Calculated properties

The reaction O-H* + B(OiPr)3 → O-B(OiPr)2* + iPrOH (first ligand exchange) on α-cristobalite SiO2(101) surface with 4.9 single silanol groups/nm² (simulation cell of area 1.63 nm²) was studied in RPBE//r2SCAN+rVV10 (remark: r2SCAN+rVV10 missed its lab check on barriers), where its activation energy Ea measured from the adsorbed state equals 1.32 eV, its ΔE‡ relative to separated reactants equals 1.72 eV, its reverse barrier height measured from the adsorbed product state equals 1.67 eV and its largest energy rise from any state to any later state along the reaction coordinate, including product desorption equals 1.72 eV.
The reaction O-Ta(NtBu)(NEt2)2* + H2O → O-Ta(NtBu)(NEt2)(OH)* + HNEt2 (co-reactant's ligand exchange; following O-H* + Ta(NtBu)(NEt2)3 → O-Ta(NtBu)(NEt2)2* + HNEt2; the grafted Ta is bonded to one O and two OH of the surface) on hydroxylated α-Al2O3(0001), with 15.3 bridging OH per nm² (simulation cell of area 1.37 nm²) was studied in r2SCAN+rVV10 (remark: this method missed its lab check on barriers; a higher saddle may lie on the way; a lower path may exist), where its activation energy Ea measured from the adsorbed state equals 1.36 eV, its ΔE‡ relative to separated reactants equals 0.57 eV and its reverse barrier height measured from the adsorbed product state equals 0.70 eV.
The ligand transfer O* + SOCl2 → O-SOCl* + Cl*, which hands Cl to a top La atom (originally bonded to 6 O) on bare hexagonal La2O3(0001) (1.20 nm² cell) was studied in rev-vdW-DF2//r2SCAN+rVV10 (remark: not checked against measurements; a lower path may exist), where its Ea from the adsorbed state equals 0.05 eV, its energy of the transition state relative to the isolated reactants equals -0.74 eV, its transition-state energy relative to the final state, ETS − EFS equals 1.27 eV and its effective barrier, defined as the largest rise from any state to a later state equals 0.05 eV.
Within r2SCAN+rVV10, the etch step *InF2 + F2(g) → *InF2-F + F (on 1 As and 1 In) (F2 splitting its F-F bond; once the site has reacted with 2 F2) on adsorbate-free InAs(110) (cell area 1.57 nm²) (remark: not checked against measurements; a lower path may exist; no saddle was found; the barrier from the intact adsorbed state is unknown) is found to have an energy barrier from the start of the reaction path of 0.00 eV.
The reaction GeCl3* + H* → GeCl2* + HCl(g) (elimination from an adsorbed fragment; the group's Cl leaves with the other site's H) at the two atoms of one dimer (Si-GeCl3 and Si-H) on Si(001) 2x1 (rest of the surface covered with H) (simulation cell of area 2.36 nm²) was studied in HSE06-D3(BJ)//r2SCAN+rVV10 with a CCSD(T) cluster correction (remark: not checked against measurements; the saddle may be that of another motion), where its reaction barrier equals 3.04 eV.
Within HSE06-D3(BJ)//r2SCAN+rVV10 with a ωB97M-V cluster correction, the etch step (*Ge)2(*GeBr)GeBr + Br2(g) → (*Ge)2GeBr2 + *GeBr2 (Br2 breaking the Ge-Ge dimer bond) on Ge(100)-(2×1), with one Br on each dimer atom (1.28 nm² cell) (remark: r2SCAN+rVV10 missed its lab check on barriers; a lower path may exist) is found to have an Ea (from the adsorbed state) of 0.90 eV, an E(TS) − E(separated reactants) of 0.68 eV and a back-reaction barrier of 1.13 eV.
Within r2SCAN+rVV10, the etch step (*N)2(*NH)Si(NH2) + HF(g) + HF(g) → (*N)(*NH)SiF(NH2) + *NH + HF(g) (HF breaking the Si-N back bond (to *N), with a second HF as the proton's relay) on Si3N4(0001) (β phase) covered by NH2 at 6.0 per nm² and NH at 6.0 per nm² (cell area 1.50 nm²) (remark: this method missed its lab check on barriers; a higher saddle may lie on the way; the saddle covers only a later part of the step) is found to have an Ea from the adsorbed state of 1.85 eV and an energy of the transition state relative to the isolated reactants of 0.21 eV.
Within r2SCAN+rVV10, the reaction In(CH3)2* → InCH3* + CH3* (decomposition of an adsorbed fragment; the group's CH3 moves to a surface Ga atom that is three or more bonds from its site, and its In atom bonds to a surface Ga atom that is three or more bonds from its site) at two bonded surface atoms (Ga-CH3 and P-In(CH3)2) on otherwise unpassivated GaP(110) surface (surface supercell of 1.25 nm²) (remark: this method missed its lab check on barriers) is found to have an activation energy barrier (Ea) of 0.44 eV and a reverse barrier height Eb,rev of 0.24 eV.
Within HSE06-D3(BJ)//r2SCAN+rVV10, the etch step *Al + *NH2 + HCl(g) → *Al-Cl + NH3(g) (HCl turning NH2 into NH3; once the site has reacted with 1 HCl) on AlN(10-10), with one F on each top Al and one H on each top N (0.93 nm² cell) (remark: not checked against measurements; a higher saddle may lie on the way; includes the relief of any strain from the step before; the saddle covers only a later part of the step) is found to have an Ea (from the adsorbed state) of 2.54 eV and an E(TS) − E(separated reactants) of 2.15 eV.
The reaction Ga(CH3)3(g) + NH2* → NH(Ga(CH3)2)* + CH4(g) (exchange with a surface group; the two bonds swap partners) at a surface In atom on otherwise unpassivated InN(10-10) surface (H bonded to a neighbouring N, A = 1.61 nm² per cell) was studied in HSE06-D3(BJ)//r2SCAN+rVV10 (remark: not checked against measurements; a barrierless path may exist; a higher saddle may lie on the way; a lower path may exist; the surface rearranged as it relaxed), where its Ea from the adsorbed state equals 2.36 eV, its apparent activation energy (TS relative to the separated reactants) equals 0.25 eV and its reverse reaction barrier relative to the adsorbed product state equals 1.62 eV.
The reaction Al-O + H2 → Al-H + H-O of one molecule with one Al-O bond in LaAlO3 (amorphous) (at one 1.76 Å bond chosen for a low-energy saddle point, where the Al under attack has 4 O neighbours and the leaving O has 1 Al and 3 La, its other bonds lying at 84°, 123° and 131° to this one) was studied in PBE0-D3(BJ) on r2SCAN+rVV10 geometries (remark: barely checked against measurements; a learned potential made the glass; other bonds change too; probably about 0.2 eV too low, to judge by coupled cluster on molecules; the search is unsure in glasses with a metal; includes the molecule's move from another atom, where it may react more easily; the attacked bond doesn't fully break; a higher saddle may lie on the way), where its activation energy relative to the molecule's lowest-energy state next to the bond equals 0.84 eV.
Within PBE0-D3(BJ) on r2SCAN+rVV10 geometries, the reaction Y-O + NH3 → Y-NH2 + H-O of one molecule with one Y-O bond in amorphous Y2O3 (at one 2.33 Å bond picked for a low product, with the attacked Y bonded to 7 O, and the leaving O to 4 Y at angles of 103°, 132° and 139° to the bond) (remark: barely checked against measurements; a learned potential made the glass; other bonds change too; probably about 0.2 eV too low, to judge by coupled cluster on molecules; the search is unsure in glasses with a metal) is found to have an activation energy relative to the molecule's lowest-energy state next to the bond of 0.31 eV.
The reaction Ge-Se + NH3 → Ge-NH2 + H-Se of one molecule with one Ge-Se bond in GeSe (amorphous) (on average for 3 bonds taken as representative) was studied in PBE0-D3(BJ) on r2SCAN+rVV10 geometries (remark: barely checked against measurements; a learned potential made the glass; probably about 0.2 eV too low, to judge by coupled cluster on molecules; many such bonds gave no path; at some sites the attacked bond doesn't fully break; a higher saddle may lie on the way; at some sites a higher saddle may lie on the way; at some sites it includes the molecule's move from another atom, where it may react more easily), where its activation energy relative to the molecule's lowest-energy state next to the bond equals 1.67 eV.
The etch step (*Ge)(*GeF)(*Si)SiF → the surface without it + SiF2(g) (SiF2 leaving, with its neighbour's F; once the site has reacted with 1 F2) on Si0.5Ge0.5(100)-p(2×2) buckled-dimer surface, no adsorbates (in-plane cell area of 1.22 nm²) was studied in HSE06-D3(BJ)//r2SCAN+rVV10 (remark: r2SCAN+rVV10 missed its lab check on barriers; for the first to leave a perfect terrace; it's only for a move to another site; one random arrangement of the alloy; the saddle may be that of another motion), where its activation energy barrier equals 2.87 eV, its reverse barrier from an intermediate equals 1.09 eV and its overall activation barrier including desorption (largest uphill energy difference from any state to a later one) equals 3.39 eV.
Within r2SCAN+rVV10, the reaction NH3(g) + CH3* → NH2* + CH4(g) (exchange with a surface group; the molecule's H atom bonds to the surface group's C atom, and the rest of the molecule stays on the surface) at a surface Ga atom on otherwise H-covered GaN(0001), strained by −1.5% in its plane (H on three top atoms in four, a neighbouring Ga bears H, 1.02 nm² cell) (remark: not checked against measurements) is found to have an Ea from the adsorbed state of 1.50 eV, an apparent activation energy (TS relative to the separated reactants) of -0.47 eV and a reverse reaction barrier relative to the adsorbed product state of 0.21 eV.
Within HSE06-D3(BJ)//r2SCAN+rVV10 with a CCSD(T) cluster correction, the reaction NH2(g) + H* → NH3(g) (abstraction by a radical) at a surface C atom on H-terminated C(001)-2×1 diamond (surface supercell of 1.01 nm²) (remark: r2SCAN+rVV10 missed its lab check on barriers) is found to have an Ea from the adsorbed state of 0.43 eV, an apparent activation energy (TS relative to the separated reactants) of 0.32 eV, a reverse reaction barrier relative to the adsorbed product state of 0.65 eV and an overall barrier height, largest energy difference between any state and a later, higher one, counting desorption of 0.43 eV.
The reaction SiCl3CH3(g) → SiCl2CH3* + Cl* (dissociative adsorption; SiCl2CH3 goes to the C atom and Cl to the Si atom) at two bonded surface atoms (bare Si and bare C) on 4H-SiC(11-20) passivated with hydrogen except at the sites involved (simulation cell of area 1.07 nm²) was studied in HSE06-D3(BJ)//r2SCAN+rVV10 (remark: r2SCAN+rVV10 missed its lab check on barriers), where its activation energy Ea measured from the adsorbed state equals 0.44 eV, its ΔE‡ relative to separated reactants equals -0.39 eV, its energy barrier in the reverse direction equals 1.42 eV and its overall reaction barrier, taken as the largest uphill energy difference from any earlier to any later state equals 0.44 eV.
Within rev-vdW-DF2//r2SCAN+rVV10, the reaction CoCp2 → Co(C5H5)* + C5H5* (dissociative adsorption) on clean (111) surface of Al (surface supercell of 1.10 nm²) (remark: r2SCAN+rVV10 missed its lab check on barriers; a higher saddle may lie on the way; the saddle covers only a later part of the step) is found to have an Ea from the adsorbed state of 0.90 eV and an apparent activation energy (TS relative to the separated reactants) of 0.08 eV.
Within ωB97M-V//r2SCAN+rVV10, the ligand transfer F* + Sn(acac)2 → acac* + SnF(acac), which hands acac to the added Hf atom (originally bonded to 6 F) on HfF4(100) with a single HfF4 unit added (cell area 1.52 nm²) (remark: r2SCAN+rVV10 missed its lab check on barriers; a lower path may exist) is found to have an Ea from the adsorbed state of 0.11 eV, an energy of the transition state relative to the isolated reactants of -1.65 eV and an activation energy of the reverse reaction, measured from the adsorbed products of 0.95 eV.
The reaction SiCl3* → SiCl2* + Cl* (further dissociation; following Si2Cl6 → SiCl3* + SiCl3*; the grafted Si is bonded to one O of the surface; SiCl3 = trichlorosilyl) on bare (101) surface of anatase TiO2 (surface supercell of 1.16 nm²) was studied in rev-vdW-DF2//r2SCAN+rVV10 (remark: not checked against measurements; other bonds change too), where its energy barrier measured from the start of the path equals 1.53 eV and its reverse barrier height Eb,rev equals 1.44 eV.
The reaction Sn-O + HF → Sn-F + H-O of one molecule with one Sn-O bond in ZnSnO3 (amorphous) (for the bond with the lowest-lying transition state identified) was studied in r2SCAN on r2SCAN+rVV10 geometries (remark: barely checked against measurements; a learned potential made the glass; probably about 0.2 eV too low, to judge by coupled cluster on molecules; the search is unsure in glasses with a metal; the molecule may have easier ways to react; the attacked bond doesn't fully break), where its activation energy relative to the molecule's lowest-energy state next to the bond equals 0.25 eV.
Within RPBE//r2SCAN+rVV10, the etch step CH3Cl(g) → CH3 (on 3 Co) + Cl (on 3 Co) (CH3Cl breaking its C-Cl bond) on clean Co(0001) slab (cell area 0.84 nm²) (remark: not checked against measurements; a higher saddle may lie on the way; the saddle covers only a later part of the step; the saddle may be that of another motion) is found to have an energy barrier from the start of the reaction path of 0.21 eV and an energy of the transition state relative to the isolated reactants of -0.90 eV.
Within r2SCAN+rVV10, the reaction O-H* + W(NtBu)2(NMe2)2 → O-W(NtBu)2(NMe2)* + HNMe2 (first ligand exchange) on hydroxylated monoclinic-phase HfO2 (-111), OH site density 2.3 per nm² terminal plus 2.3 per nm² bridging (surface supercell of 1.31 nm²) (remark: this method missed its lab check on barriers; a lower path may exist) is found to have an Ea from the adsorbed state of 0.14 eV, an apparent activation energy (TS relative to the separated reactants) of -1.90 eV and a reverse reaction barrier relative to the adsorbed product state of 0.00 eV.
The reaction O-H* + O-GaEt2* → (O)2GaEt* + C2H6 (later ligand exchange; following O-H* + GaEt3 → O-GaEt2* + C2H6; the grafted Ga is bonded to one O and one OH of the surface) on hydroxylated rutile SnO2(110), with 4.7 terminal OH and 4.7 bridging OH per nm² (1.29 nm² cell) was studied in RPBE//r2SCAN+rVV10 (remark: r2SCAN+rVV10 missed its lab check on barriers; a lower path may exist; other bonds change too; sensitive to the slab's thickness), where its activation energy barrier (Ea) equals 1.08 eV and its reverse reaction barrier relative to the adsorbed product state equals 0.80 eV.